Computed values

* the gas-phase dissociative ionization e⁻ + Ag(PF3) → Ag + PF3⁺ + 2 e⁻: B2GP-PLYP-D3(BJ)//ωB97X-D3(BJ) (remark: not checked against measurements) thermochemical threshold E_th(0 K) 11.35 eV
* non-crystalline HfO2 with 6.7 surface OH groups per square nanometer, reaction O-H* + Hf(MeCp)2Me2 → O-Hf(MeCp)Me2* + MeCpH (Hf(MeCp)2Me2 = dimethylbis(methylcyclopentadienyl)hafnium) at a full inhibitor layer of bis(dimethylamino)dimethylsilane (bound by SiMe2(NMe2)2 + H* → SiC4H12N* + C2H7N; 1.7 per nm²), less one molecule per cell,, lateral cell area 1.19 nm², under 10 Pa of gas: transition-state theory on rev-vdW-DF2//r2SCAN+rVV10 (remark: not checked against measurements; a surface atom is drawn up, over an unknown barrier; an unconfirmed saddle; one patch of a glass that a learned potential made; with estimated vibrations) log10 of the net rate per site in s⁻¹ at 150 °C, ignoring competing reactions -16.4, log10 of the net rate per site in s⁻¹ at 250 °C, ignoring competing reactions -13.8, log10 of the net rate per site in s⁻¹ at 350 °C, ignoring competing reactions -12.0
* gaseous SiH2F, name: fluorosilyl radical: ωB97M-V//ωB97X-D3(BJ) adiabatic ionisation energy 7.95 eV, adiabatic electron affinity EA_ad 1.55 eV
* OH-terminated SiO2(101) (α-cristobalite, single silanols, 4.9 OH nm⁻²), etch step (*O)3SiF + HF(g) + MeOH(g) → (*O)2SiF2 + *OH + CH3OH(g) (HF breaking the Si-O back bond, with MeOH as the proton's relay), 1.63 nm² surface cell: HSE06-D3(BJ)//r2SCAN+rVV10 with a CCSD(T) cluster correction (remark: r2SCAN+rVV10 missed its lab check on barriers) E_a (from the adsorbed state) 1.71 eV, transition-state energy relative to the separated reactants 0.38 eV, activation energy of the reverse reaction starting from the adsorbed products 0.73 eV
* thermal ALD of Al3Sc on Al/Sc-terminated Al3Sc(111) from Sc(MeCp)3, then AlH3(N(CH3)3), doses: 10 Pa for 2 s then 100 Pa for 10 s, with 5 s purges: a mean-field microkinetic model on rev-vdW-DF2 (worse than guessing on published processes) (remark: this model missed its lab check; growth from the precursor alone may be false; the precursor already loosens a ligand as it lands; the model has no sink for the precursor's carbon, so any that stays limits growth; saturation is unsure, as dense layers rebuild the surface; the cycles deposit an excess of the co-reactant's metal, with solid AlN favoured; the co-reactant alone keeps depositing its own metal) net growth per cycle (GPC) of Al at 400 °C 17000 atoms/nm², net growth per cycle (GPC) of Sc at 400 °C 0.040 atoms/nm²
* gaseous Re(O)H⁺, doublet, cation of: hydridooxorhenium: PBE0-D3(BJ)//ωB97X-D3(BJ) (remark: a ground state's spin is unsure) E_elec(S = 3/2) − E_elec(S = 1/2) -0.03 eV
* ScAl (space group Pm-3m), O trapped at a vacancy of Sc, O next to 2 Al and 3 Sc, including the vacancy's formation, O taken from O2 gas, removed Sc referred to the pure element: r2SCAN+rVV10 on rescaled r2SCAN geometries (remark: not checked against measurements; a site further from the vacancy may bind it more) E_sol (no ZPE) -3.67 eV, ΔE_sol (with r2SCAN ZPE correction) -3.64 eV
* exchange reaction C3H4O4 + [Si(C3H2O4)(OH)3]⁻ ⇌ H2O + [Si(C3H2O4)2(OH)(H2O)]⁻ in aq. solution, ligand, in any protonation state: malonate: r2SCAN-D4/SMD//B3LYP-D4 with no outer waters (remark: not checked against measurements, and ωB97M-V/SMD's mean absolute error on binding constants is 8.1 log units) log10(K_eq) at T = 25 °C 0.0
* gas-phase dissociative electron attachment e⁻ + BMe2Br → BMeBr + CH3⁻: ωB97M-V//ωB97X-D3(BJ) (remark: not checked against measurements) thermochemical threshold E_th(0 K) 4.50 eV
* H_i in a-In-Ga-Zn-O (In:Ga:Zn = 3:1:2), 168-atom model no. 5, E_F = E_CBM, chemical potential from ½H2: HSE06 (relaxed in HSE06) (remark: a learned potential made the glass; the activation energy is too high, to judge by measurements; the highest saddle's energy is only estimated) formation energy of the most stable site plus percolation barrier for migration, charge +1 0.13 eV
* Ge dangling bond with mixed back-bonding (two Si, one Ge) near SiO2-covered relaxed Si0.5Ge0.5(001), 0.5 Å into the Si0.5Ge0.5 from interface 2, total charge 0, reaction: Ge• + H2 → Ge-H + H: RPBE (remark: one path at one site in one model; the released atom ends up bonded, not free; the reactants have a lower arrangement; the same calculation in HSE06 missed its lab check) E_IS relative to neutral DB + H2(g) 0.99 eV
* beta-Ga2O3 (space group C2/m), interstitial N, charge +2, spin 1/2, about C1 symmetry, nucleus: Ga with 3 O at 1.79 to 1.82 Å and 1 N at 1.98 Å, 1.98 Å from the atom with the most spin: PBEsol on HSE06 geometries (remark: the isotropic part lacks core polarization) A_iso(⁶⁹Ga) -31.9 MHz, anisotropic part (A∥ − a_iso)/2 of the ⁶⁹Ga hyperfine interaction -2.05 MHz